Calculations on half-Heusler ScNiSb with r²SCAN yield a lattice parameter a of 6.077 angstrom. Measurements on it find a = 6.065 Å (MgAgAs type (half-Heusler)).
With r2SCAN+rVV10, we obtain for an ultrathin sheet of 2H-WSSe [P6$_{3}$mc] (3 monolayers) (remark: doubtful) an E$_{vac}$ − E$_{VBM}$ of 5.90 eV.
Calculations on the (11-20) surface of α-GeTe [R3m] (22.9 Å film) with optB86b-vdW (remark: doubtful: it includes the strain energy of another functional's geometry) yield a γ$_{surf}$ of 0.46 J/m^2.
With GGA-PBE, we obtain for a (101) film of PdZn (about 9 Å thick) a work function Φ of 4.65 eV.
Calculations on InSc2GaAl2N6 [Cm] with HSEsol (remark: doubtful: it includes the strain energy of another functional's geometry) yield an E$_{mix}$ (ref. InGa$_{3}$Al$_{2}$N$_{6}$ and InSc$_{3}$Al$_{2}$N$_{6}$, both Cm) of 25.34 meV per atom.
Calculations on CsTlSnCl$_{6}$ [F-43m] with GGA-PBEsol yield an ω$_{max}$(Γ) of the simulation cell of 296.7 cm⁻¹.
Calculations on the Zn$_\text{Al}$ defect (site 2 of 3) in Ga$_{2}$Al$_{3}$P$_{4}$As [Cm] (substitution level 1/9) with SevenNet-0 (machine-learned potential) yield a substitution energy E$_{sub}$ of 0.89 eV.
With r²SCAN, we obtain for the θ-tantalum nitride (11-20) surface (4.4-Å-thick slab) a work function Φ of 4.33 eV. In experiments on TaN (phase not stated), the work function is 4.3 eV (film, approximate, gate metal).
With GGA-PBE, we obtain for the KO$_{3}$Br (11-20) surface [R3m] (12.1-Å-thick slab) an E$_{vac}$ − E$_{VBM}$ of 6.54 eV.
With GGA-PBE, we obtain for the neutral Si$_\text{C}$ defect in GeSi$_{4}$C [P3m1] (24 atoms per supercell) an electronic density of states near the Fermi level (within about 0.4 eV) of 0.102 states/eV per atom.
With rSCAN, we obtain for a neutral Zr vacancy in D023 ZrAl3 [I4/mmm] (40-atom cell) an electronic density of states near the Fermi level (within about 0.4 eV) of 0.271 states/eV per atom.
Calculations on the neutral V$_\text{Pt}$ defect in PtCu$_{4}$ [R-3m] (Cu-rich limit, 35-atom supercell) with r²SCAN (remark: doubtful: it includes the strain energy of another functional's geometry) yield a formation energy of 0.55 eV.